compound, space group, case, theory, mean distance to the nearest neighbour [Å], height between the outermost atoms [Å], lattice constant a [Å], lattice constant b [Å]
VSnSSe3, Pm, "sheet, 1 layer", r²SCAN+D3(BJ), 2.494, 3.082, 3.541, 6.481